Computed values

crystal	symmetry	case	functional	remark	result
BaAgSi3	I4mm	-	SevenNet-0 (machine-learned potential)	-	lowest zone-center optical phonon frequency (negative if imaginary) 57.62 cm-1
intermetallic La2PdCuZn4	No. 38	-	PET-MAD-S 1.6 (machine-learned potential)	-	lowest zone-center optical phonon frequency (negative if imaginary) 59.05 cm-1
Mg3Cu2In	P4/mmm	+0.75% biaxial strain in the (001) plane	PET-MAD-S 1.6 (machine-learned potential)	-	lowest zone-center optical phonon frequency (negative if imaginary) 69.22 cm-1
ReMn2Ga	Fm-3m	-	HSE06 hybrid DFT	doubtful: the cells may be in different spin or electronic states, so their differences needn't come from the stated change	lowest zone-center optical phonon frequency (negative if imaginary) 71.87 cm-1
Sc6SiGeC2	Fm-3m	-1.6% biaxial strain in the (001) plane	HSE06 hybrid DFT	-	lowest zone-center optical phonon frequency (negative if imaginary) 82.62 cm-1
ordered Ba3Mg0.5Zn0.5Se4	No. 155	-	DFT (PBEsol)	-	lowest zone-center optical phonon frequency (negative if imaginary) 38.47 cm-1; one-third of the trace of the high-frequency dielectric tensor 5.803; isotropically averaged refractive index n(λ → ∞) 2.409
W2TiMoSi4	Pm	-	MACE-MPA-0 (machine-learned potential)	-	lowest zone-center optical phonon frequency (negative if imaginary) 65.75 cm-1
barium manganese gallium germanide (BaMnGa2Ge)	No. 123	+2.4% (100) biaxial strain	HSE06 hybrid DFT	-	lowest zone-center optical phonon frequency (negative if imaginary) 101.1 cm-1
CdSnS2	C2/m	+2.4% biaxial strain in the (001) plane	N12	-	lowest zone-center optical phonon frequency (negative if imaginary) -50.89 cm-1
indium gallium sulfide (InGaS3)	No. 36	-2% strain applied along the [100] axis	rVV10	-	lowest zone-center optical phonon frequency (negative if imaginary) 38.98 cm-1
copper germanide (Cu5Ge)	No. 65	cell parameters taken from Cu5Si	SevenNet-0 (machine-learned potential)	-	lowest zone-center optical phonon frequency (negative if imaginary) 108.6 cm-1
lead metavanadate	No. 162	-	SevenNet-l3i5 (machine-learned potential)	-	lowest zone-center optical phonon frequency (negative if imaginary) -226.1 cm-1
ordered In0.5Ga0.5As0.75Sb0.25	No. 156	under an applied pressure of 2 GPa	GAM	-	lowest zone-center optical phonon frequency (negative if imaginary) 30.52 cm-1
ordered Mg0.5Zn0.5Te	No. 26	+1.2% (100) biaxial strain	r2SCAN meta-GGA	-	lowest zone-center optical phonon frequency (negative if imaginary) 40.53 cm-1; one-third of the trace of the high-frequency dielectric tensor 6.173; isotropically averaged refractive index n(λ → ∞) 2.485
La2Ge2Se	No. 166	under an applied pressure of 6 GPa	PET-OMAD-S (machine-learned potential)	-	lowest zone-center optical phonon frequency (negative if imaginary) 100.1 cm-1
intermetallic AgZrPd2	No. 123	-	SevenNet-l3i5 (machine-learned potential)	-	lowest zone-center optical phonon frequency (negative if imaginary) 93.20 cm-1